DFT results

δ-Pd₂Al₃ (P-3m1, no. 164) / r2SCAN+SOC / density of states within about 0.4 eV of the Fermi level: 0.220 states/eV per atom
ScPt₂Si (Cmcm, no. 63) / MS1 / density of states within about 0.4 eV of the Fermi level: 0.274 states/eV per atom
ordered Pb₄Se₁.₅S₁.₅ (C2/m, no. 12) / DFT-PBEsol / density of states within about 0.4 eV of the Fermi level: 0.357 states/eV per atom
TaPt (Pmma), Zn substituting for Pt, 1 in 16 / DFT-HSE06 / density of states within about 0.4 eV of the Fermi level: 0.580 states/eV per atom
Hf2W4Mo2Si15As (Amm2) / DFT-r2SCAN / density of states within about 0.4 eV of the Fermi level: 0.256 states/eV per atom
L12 Pt₃Ag, aluminum incorporated on the platinum sublattice, 1/24 substitution / r2SCAN-L / density of states within about 0.4 eV of the Fermi level: 0.815 states/eV per atom
NbW₃Mo₂ (P4/mmm, no. 123), neutral molybdenum-site vacancy, 24-atom supercell / DFT-PBEsol / density of states within about 0.4 eV of the Fermi level: 0.591 states/eV per atom
ScAuIn5 (P4/mmm), Al substituting for In (11-fold site), 1 in 20 / HSE12s / density of states within about 0.4 eV of the Fermi level: 0.375 states/eV per atom
NbV7B8 (C2) / DFT-HSE06 / density of states within about 0.4 eV of the Fermi level: 0.256 states/eV per atom / energy of mixing from VB and NbB in the I41/amd structure: 35.52 meV/atom
AgTeO₃ (C2/m, no. 12) / r2SCAN+D3(BJ) / density of states within about 0.4 eV of the Fermi level: 0.415 states/eV per atom
δ-AuSn (P6₃/mmc, no. 194) / LDA+SOC / density of states within about 0.4 eV of the Fermi level: 0.355 states/eV per atom
SrPtGa (P6₃/mmc, no. 194), cadmium incorporated on the gallium sublattice, 1/8 substitution / r2SCAN-L / density of states within about 0.4 eV of the Fermi level: 0.558 states/eV per atom
Sc₃Pd₁₂Al (P4/mmm, no. 123), neutral boron at an interstitial site, 32-atom supercell / DFT-r2SCAN / density of states within about 0.4 eV of the Fermi level: 0.447 states/eV per atom
AgCu (R-3m, no. 166) / vdW-DF-cx / density of states within about 0.4 eV of the Fermi level: 0.283 states/eV per atom
Ag3Al5 (P4mm), neutral Al-on-Ag antisite (site 2 of 3), 32-atom cell / DFT-PBEsol / density of states within about 0.4 eV of the Fermi level: 0.334 states/eV per atom
Y₂IrPd₃Ga₄ (P-4m2, no. 115), silver incorporated on the iridium sublattice, 1/4 substitution / DFT (LDA) / density of states within about 0.4 eV of the Fermi level: 0.564 states/eV per atom
Zr5In3 (Cmmm), Mg substituting for In (next to 4 In and 8 Zr), 16.7% Mg / DFT (LDA) / density of states within about 0.4 eV of the Fermi level: 0.962 states/eV per atom
beta-Ti3Au (Pm-3n) / r2SCAN+SOC / density of states within about 0.4 eV of the Fermi level: 1.002 states/eV per atom
AgCu₂I₄ (I-4, no. 82) / DFT (LDA) / density of states within about 0.4 eV of the Fermi level: 0.763 states/eV per atom
CaLa₉Y₂ (P4/mmm, no. 123), neutral yttrium-site vacancy, 24-atom supercell / DFT-PBEsol / density of states within about 0.4 eV of the Fermi level: 1.533 states/eV per atom
Ru2PtGa4 (I4/mmm), neutral He interstitial, 28-atom cell / WC / density of states within about 0.4 eV of the Fermi level: 0.410 states/eV per atom
ordered Y₆PbAs₃.₅Sb₃.₅ (R-3, no. 148), dopants far apart / DFT-PBEsol / density of states within about 0.4 eV of the Fermi level: 0.311 states/eV per atom / interaction energy of the pair (negative for attraction): -0.035 eV
Zr₄NbNi₅Sn₅ (R3m, no. 160) / rev-vdW-DF2 / density of states within about 0.4 eV of the Fermi level: 0.316 states/eV per atom
FeCoPtNi (I-4m2) / DFT-PBEsol / density of states within about 0.4 eV of the Fermi level: 0.978 states/eV per atom / spin polarisation near the Fermi level: -41.72 % / largest spin moment on one atom: 2.833 μB
NbW₃S₈ (Pm, no. 6), chlorine incorporated on the sulfur sublattice (site 7 of 8), 1/32 substitution / GFN1-xTB (tight binding) / density of states within about 0.4 eV of the Fermi level: 0.380 states/eV per atom
BaMg₇Al₅ (Cm, no. 8), neutral aluminum-site vacancy (next to 3 Al and 7 Mg), 26-atom supercell / MS0 / density of states within about 0.4 eV of the Fermi level: 0.373 states/eV per atom
Sc₂CoSi₂ (P4/mbm, no. 127), neutral cobalt on the silicon site, 30-atom supercell / DFT-HSE06 / density of states within about 0.4 eV of the Fermi level: 0.358 states/eV per atom / spin polarisation near the Fermi level: 18.53 % / net spin moment of the cell: 8.287 μB / largest spin moment on one atom: 1.811 μB
YPtCuGa2 (P4/nmm), Zr substituting for Y, 1 in 6 / r2SCAN+D3(BJ)-ATM+SOC / density of states within about 0.4 eV of the Fermi level: 0.483 states/eV per atom
Yb2MnS4 (Fd-3m), neutral Yb vacancy, 28-atom cell / PBEsol+SOC (remark: doubtful; 4f moments left out) / density of states within about 0.4 eV of the Fermi level: 0.319 states/eV per atom / net spin moment of the cell: 17 μB / largest spin moment on one atom: 3.967 μB / largest orbital moment on one atom, in size: 0.018 μB
Sr3PdGa3 (P-1), neutral Pd vacancy, 28-atom cell / DFT-HSE06 / density of states within about 0.4 eV of the Fermi level: 0.556 states/eV per atom
hR24-WB3 (R-3m) / TPSS / density of states within about 0.4 eV of the Fermi level: 0.104 states/eV per atom
ZrPt5As (P4/mmm), Sn substituting for As, 1 in 4 / DFT-r2SCAN / density of states within about 0.4 eV of the Fermi level: 0.384 states/eV per atom